Computed values

According to r2SCAN meta-GGA, Al on Y's site next to Si on Y's site in cubic Y2O3 (space group Ia-3) (charge -1, on the Y site with 6 O at 2.28 Å and the Y site with 6 O at 2.25 to 2.33 Å) (remark: such values missed their lab check) has an initial-state ΔEB(O 1s), defective minus perfect crystal, for a single atom 3.6 Å from the defect centre (lower signed value of 2 site types there) of -0.82 eV, an initial-state chemical shift of the oxygen 1s binding energy, referenced to the perfect lattice, for the atom with the higher value of 2 distinct kinds lying 3.6 Å from the centre of the defect of 0.35 eV, an O 1s initial-state CLS (binding-energy scale, perfect-crystal reference) of one atom at a distance of 3.7 Å from the defect centre of -0.11 eV, an O 1s initial-state CLS (binding-energy scale, perfect-crystal reference) of one atom at a distance of 4.6 Å from the defect centre of -1.07 eV and an O 1s initial-state CLS (binding-energy scale, perfect-crystal reference) of one atom at a distance of 5.1 Å from the defect centre of -0.56 eV.
According to r2SCAN meta-GGA, a complex of a C atom occupying an O lattice site and a Ta atom occupying a Hf lattice site in monoclinic HfO2 (space group P21/c) (charge -1, on the O site with 4 Hf at 2.14 to 2.25 Å) (remark: such values missed their lab check) has an O 1s initial-state CLS (binding-energy scale, perfect-crystal reference) of one atom at a distance of 4.7 Å from the defect centre of -0.33 eV and an O 1s initial-state CLS (binding-energy scale, perfect-crystal reference) of one atom at a distance of 5.0 Å from the defect centre of -0.34 eV.
At the r2SCAN meta-GGA level, a complex of a Sc atom occupying a Zr lattice site and a Si atom occupying a Zr lattice site in baddeleyite (ZrO2) (charge -1) (remark: such values missed their lab check) shows an O 1s initial-state CLS (binding-energy scale, perfect-crystal reference) of one atom at a distance of 5.2 Å from the defect centre of -0.34 eV and an O 1s initial-state CLS (binding-energy scale, perfect-crystal reference) of one atom at a distance of 6.2 Å from the defect centre of -0.34 eV.
At the r2SCAN meta-GGA level, a complex of a C atom occupying an O lattice site and a La atom occupying a Zr lattice site in HfZrO4 (space group Pc) (polar orthorhombic phase, Hf and Zr in alternate (001) planes, charge +1, on the O site with 2 Hf at 2.13 to 2.25 Å and 2 Zr at 2.13 to 2.26 Å) (remark: such values missed their lab check) shows an O 1s initial-state CLS (binding-energy scale, perfect-crystal reference) of one atom at a distance of 3.2 Å from the defect centre of -0.25 eV, an initial-state ΔEB(O 1s), defective minus perfect crystal, for a single atom 3.3 Å from the defect centre (lower signed value of 2 site types there) of -0.33 eV, an initial-state chemical shift of the oxygen 1s binding energy, referenced to the perfect lattice, for the atom with the higher value of 2 distinct kinds lying 3.3 Å from the centre of the defect of 0.18 eV, an O 1s initial-state CLS (binding-energy scale, perfect-crystal reference) of one atom at a distance of 3.8 Å from the defect centre of -0.16 eV, an O 1s initial-state CLS (binding-energy scale, perfect-crystal reference) of one atom at a distance of 4.2 Å from the defect centre of 0.23 eV and an O 1s initial-state CLS (binding-energy scale, perfect-crystal reference) of one atom at a distance of 4.6 Å from the defect centre of 0.36 eV.
At the r2SCAN meta-GGA level, a complex of a Mg atom occupying an Al lattice site and a N atom occupying an O lattice site in rhombohedral perovskite LaAlO3 (charge +2) (remark: such values missed their lab check) shows an O 1s initial-state CLS (binding-energy scale, perfect-crystal reference) of one atom at a distance of 5.4 Å from the defect centre of 0.44 eV.
According to r2SCAN meta-GGA, a complex of a Be atom occupying a Ga lattice site and an In atom occupying a Ga lattice site in monoclinic Ga2O3 (charge -1, on the Ga site with 4 O at 1.84 to 1.87 Å and the Ga site with 6 O at 1.94 to 2.07 Å) (remark: such values missed their lab check) has an O 1s initial-state CLS (binding-energy scale, perfect-crystal reference) of one atom at a distance of 3.2 Å from the defect centre of -0.31 eV and an O 1s initial-state CLS (binding-energy scale, perfect-crystal reference) of one atom at a distance of 3.8 Å from the defect centre of -0.34 eV.
At the r2SCAN meta-GGA level, Ge on La's site next to Ge on La's site in hexagonal La2O3 (space group P-3m1) (charge -2, on the O site with 4 La at 2.37 to 2.45 Å) (remark: such values missed their lab check) shows an O 1s initial-state CLS (binding-energy scale, perfect-crystal reference) of one atom at a distance of 5.2 Å from the defect centre of -0.27 eV and an O 1s initial-state CLS (binding-energy scale, perfect-crystal reference) of one atom at a distance of 6.2 Å from the defect centre of -0.41 eV.
According to r2SCAN meta-GGA, a complex of a F atom occupying an O lattice site and a Hf atom occupying an Al lattice site in alpha-Al2O3 (charge -2) (remark: such values missed their lab check) has an O 1s initial-state CLS (binding-energy scale, perfect-crystal reference) of one atom at a distance of 3.1 Å from the defect centre of -0.83 eV, an initial-state ΔEB(O 1s), defective minus perfect crystal, for a single atom 3.2 Å from the defect centre (lower signed value of 2 site types there) of -1.24 eV, an initial-state chemical shift of the oxygen 1s binding energy, referenced to the perfect lattice, for the atom with the higher value of 2 distinct kinds lying 3.2 Å from the centre of the defect of -1.16 eV, an O 1s initial-state CLS (binding-energy scale, perfect-crystal reference) of one atom at a distance of 3.4 Å from the defect centre of -1.13 eV and an O 1s initial-state CLS (binding-energy scale, perfect-crystal reference) of one atom at a distance of 3.5 Å from the defect centre of -0.70 eV.
According to r2SCAN meta-GGA, Ga on In's site next to W on In's site in bixbyite In2O3 (space group Ia-3) (charge +3, on the In site with 6 O at 2.13 to 2.23 Å) (remark: such values missed their lab check) has an O 1s initial-state CLS (binding-energy scale, perfect-crystal reference) of one atom at a distance of 1.1 Å from the defect centre of 1.49 eV, an O 1s initial-state CLS (binding-energy scale, perfect-crystal reference) of one atom at a distance of 1.5 Å from the defect centre of 1.96 eV, an O 1s initial-state CLS (binding-energy scale, perfect-crystal reference) of one atom at a distance of 2.4 Å from the defect centre of 1.16 eV, an O 1s initial-state CLS (binding-energy scale, perfect-crystal reference) of one atom at a distance of 2.6 Å from the defect centre of 1.14 eV, an initial-state ΔEB(O 1s), defective minus perfect crystal, for a single atom 2.8 Å from the defect centre (lower signed value of 2 site types there) of 1.48 eV and an initial-state chemical shift of the oxygen 1s binding energy, referenced to the perfect lattice, for the atom with the higher value of 2 distinct kinds lying 2.8 Å from the centre of the defect of 2.02 eV.
At the r2SCAN meta-GGA level, a germanium–oxygen divacancy in quartz-type GeO2 (charge -2) (remark: such values missed their lab check; an unsure alignment) shows an initial-state ΔEB(O 1s), defective minus perfect crystal, for a single atom 4.8 Å from the defect centre (lower signed value of 2 site types there) of -3.28 eV, an initial-state chemical shift of the oxygen 1s binding energy, referenced to the perfect lattice, for the atom with the higher value of 2 distinct kinds lying 4.8 Å from the centre of the defect of -1.83 eV, an O 1s initial-state CLS (binding-energy scale, perfect-crystal reference) of one atom at a distance of 5.3 Å from the defect centre of -0.81 eV, a Ge 2p initial-state CLS (binding-energy scale, perfect-crystal reference) of one atom at a distance of 5.3 Å from the defect centre of -0.91 eV, a Ge 2p initial-state CLS (binding-energy scale, perfect-crystal reference) of one atom at a distance of 5.8 Å from the defect centre of -1.02 eV and an O 1s initial-state CLS (binding-energy scale, perfect-crystal reference) of one atom at a distance of 6.3 Å from the defect centre of -1.39 eV.